| formula | space group | case | theory | remark | result |
|---|---|---|---|---|---|
| Li6HoB3O9 | P2_1/c | hole self-trapping | r²SCAN | - | trapping energy 0.93 eV; level above valence band 2.67 eV; distortion energy 1.74 eV |
| chalcopyrite CuAlS2 | I-42d | self-trapped hole | r²SCAN | no self-trapped carrier was found | trapping energy 0.00 eV |
| YCN2F | P2_1/m | hole self-trapping | r²SCAN | - | trapping energy 0.30 eV; level above valence band 1.00 eV; distortion energy 0.70 eV |
| ZnBa2Si2O7 | C2/c | hole self-trapping | r²SCAN | - | trapping energy 0.57 eV; level above valence band 1.67 eV; distortion energy 1.10 eV |
| RuYNaH6 | F-43m | hole self-trapping | r²SCAN | - | trapping energy 0.61 eV; level above valence band 1.62 eV; distortion energy 1.01 eV; hopping barrier 0.16 eV |
| sarabauite (CaSb10O10S6) | - | hole self-trapping | r²SCAN | The perfect crystal gains by a distortion that a defect or a carrier set off in another calculation, so it is probably unstable at 0 K, and these numbers are for the undistorted form | trapping energy 0.12 eV; level above valence band 0.82 eV; distortion energy 0.70 eV; hopping barrier 0.12 eV |
| SrP2 | P2_1/c | hole self-trapping | r²SCAN | no self-trapped carrier was found | trapping energy 0.00 eV |
| scandium(III) selenide | C2/m | hole self-trapping | r²SCAN | no self-trapped carrier was found | trapping energy 0.00 eV |
| HgAg2GeTe2S2 | C2 | hole self-trapping | r2SCAN+rVV10 | no self-trapped carrier was found | trapping energy 0.00 eV |
| TiSc2CaO6 | R3 | electron self-trapping | r²SCAN | - | trapping energy 0.83 eV; level below conduction band 1.82 eV; distortion energy 0.99 eV |
| strontium indate | Pnma | electron self-trapping | r²SCAN | no self-trapped carrier was found | trapping energy 0.00 eV |
| ThBa3Se5S2 | Imm2 | hole self-trapping | r2SCAN+rVV10 | - | trapping energy 0.07 eV; level above valence band 0.44 eV; distortion energy 0.37 eV; hopping barrier 0.07 eV |
| La2Ti2O7 | P21 | self-trapped electron | r²SCAN | - | trapping energy 0.32 eV; level below conduction band 1.01 eV; distortion energy 0.69 eV; hopping barrier 0.15 eV |
| palladium sulfate | C2/c | electron self-trapping | r²SCAN | - | trapping energy 0.50 eV; level below conduction band 1.09 eV; distortion energy 0.59 eV; hopping barrier 0.18 eV |
| ZnC2O4 | P21/c | self-trapped electron | r²SCAN | - | trapping energy 1.29 eV; level below conduction band 2.71 eV; distortion energy 1.42 eV |
| Zn4KP3 | R-3m | hole self-trapping | r²SCAN | no self-trapped carrier was found | trapping energy 0.00 eV |
| SrZr6O2F22 | P63mc | self-trapped electron | r²SCAN | The perfect crystal gains by a distortion that a defect or a carrier set off in another calculation, so it is probably unstable at 0 K, and these numbers are for the undistorted form | trapping energy 1.08 eV; level below conduction band 2.38 eV; distortion energy 1.30 eV; hopping barrier 0.26 eV |
| epsilon-gallium selenide | - | hole self-trapping | r2SCAN+rVV10 | no self-trapped carrier was found | trapping energy 0.00 eV |
| beta-tellurium trioxide | - | hole self-trapping | r²SCAN | - | trapping energy 0.48 eV; level above valence band 1.44 eV; distortion energy 0.96 eV; hopping barrier 0.16 eV |
| Y3ONS2 | C2/m | hole self-trapping | r²SCAN | - | trapping energy 0.12 eV; level above valence band 0.68 eV; distortion energy 0.56 eV; hopping barrier 0.09 eV |
| V2Zn4O9 | P2_1 | hole self-trapping | r²SCAN | - | trapping energy 0.64 eV; level above valence band 1.66 eV; distortion energy 1.02 eV |
| ordered Mg0.2Zn0.8S | P3m1 | electron self-trapping | r²SCAN | no self-trapped carrier was found | trapping energy 0.00 eV |
| TlPt2Se3 | P-3m1 | self-trapped electron | r²SCAN | no self-trapped carrier was found | trapping energy 0.00 eV |
| BaMgTe2O7 | Ama2 | self-trapped electron | r²SCAN | - | trapping energy 0.67 eV; level below conduction band 2.09 eV; distortion energy 1.42 eV; hopping barrier 0.31 eV |
| Zn3P2S8 | P-4n2 | hole self-trapping | r²SCAN | - | trapping energy 0.15 eV; level above valence band 0.79 eV; distortion energy 0.64 eV |
| LiTaO3 | Pnma | self-trapped hole | r²SCAN | - | trapping energy 0.63 eV; level above valence band 1.85 eV; distortion energy 1.22 eV |
| InAl3As4 | P-43m | self-trapped hole | r²SCAN | no self-trapped carrier was found | trapping energy 0.00 eV |
| molybdenum disulphide | P6_3/mmc | hole self-trapping | r2SCAN+rVV10 | The perfect crystal gains by a distortion that a defect or a carrier set off in another calculation, so it is probably unstable at 0 K, and these numbers are for the undistorted form; no self-trapped carrier was found | trapping energy 0.00 eV |
| orthorhombic calcium metagermanate perovskite | - | hole self-trapping | r²SCAN | - | trapping energy 0.39 eV; level above valence band 1.33 eV; distortion energy 0.94 eV; hopping barrier 0.15 eV |
| CuLa3SiSe7 | P6_3 | electron self-trapping | r2SCAN+rVV10 | no self-trapped carrier was found | trapping energy 0.00 eV |
| Ba3Al2F12 | Pnnm | self-trapped electron | r²SCAN | - | trapping energy 0.53 eV; level below conduction band 4.05 eV; distortion energy 3.52 eV |
| Na2PtSe2 | Cmc21 | self-trapped electron | r²SCAN | no self-trapped carrier was found | trapping energy 0.00 eV |